DFT results

SrMg6Sn2 [P4/mmm] by r2SCAN → small-sphere absorption in water over the 400–700 nm range 13 μm²/μm³, small-sphere absorption in water over the 700–1350 nm range 4.1 μm²/μm³
ordered Ta$_{0.5}$Nb$_{0.5}$W$_{7}$ [Cmmm] by r2SCAN → small-sphere absorption in water over the 400–700 nm range 11 μm²/μm³, small-sphere absorption in water over the 700–1350 nm range 4.5 μm²/μm³
TaPt$_{8}$ [I4/mmm] by r2SCAN → small-sphere absorption in water over the 400–700 nm range 10 μm²/μm³, small-sphere absorption in water over the 700–1350 nm range 3.6 μm²/μm³
Zr$_{2}$Ni$_{3}$Sn$_{2}$ [R3m] by r2SCAN → small-sphere absorption in water over the 400–700 nm range 10 μm²/μm³, small-sphere absorption in water over the 700–1350 nm range 4.3 μm²/μm³
RhPdGa [I4mm] by r2SCAN → small-sphere absorption in water over the 400–700 nm range 20 μm²/μm³, small-sphere absorption in water over the 700–1350 nm range 4.8 μm²/μm³
ScTaNb2C4 [P2/m] by r2SCAN → small-sphere absorption in water over the 400–700 nm range 13 μm²/μm³, small-sphere absorption in water over the 700–1350 nm range 11 μm²/μm³
La2Ag2In [P4/mbm] by r2SCAN → small-sphere absorption in water over the 400–700 nm range 20 μm²/μm³, small-sphere absorption in water over the 700–1350 nm range 6.6 μm²/μm³
Y$_{8}$BiAs$_{3}$Te$_{4}$ [R$\bar{3}$m] by r2SCAN+rVV10 → small-sphere absorption in water over the 400–700 nm range 11 μm²/μm³, small-sphere absorption in water over the 700–1350 nm range 15 μm²/μm³
Mg$_{4}$Rh$_{5}$Ga [P4/mmm] by r2SCAN → small-sphere absorption in water over the 400–700 nm range 24 μm²/μm³, small-sphere absorption in water over the 700–1350 nm range 6.4 μm²/μm³
BaLaNi$_{4}$Si$_{2}$ [P$\bar{6}$m2] by r2SCAN → small-sphere absorption in water over the 400–700 nm range 22 μm²/μm³, small-sphere absorption in water over the 700–1350 nm range 6.3 μm²/μm³
LaTaIr [P4/nmm] by r2SCAN → small-sphere absorption in water over the 400–700 nm range 14 μm²/μm³, small-sphere absorption in water over the 700–1350 nm range 6.2 μm²/μm³
CuAgGa$_{4}$ [P4/mmm] by r2SCAN → small-sphere absorption in water over the 400–700 nm range 7.5 μm²/μm³, small-sphere absorption in water over the 700–1350 nm range 2.9 μm²/μm³